Computed values

| formula | space group | system | method | remark | electron effective mass [m_e] |
|---|---|---|---|---|---|
| KIrSe2 | R-3m | - | DFT (PBEsol) | doubtful | 0.30 |
| Ga6NP3As2 | Pm | - | mTASK | doubtful: the gap is so narrow that the bands may be inverted | 0.09 |
| HgSe | Pnma | sheet, 1 layer | r2SCAN+D3(BJ) | doubtful: it relaxed to a cell whose proportions differ from the given one's by over 8% | 0.34 |
| MgZn4SeTe4 | Cm | - | DFT-LDA | - | 0.10 |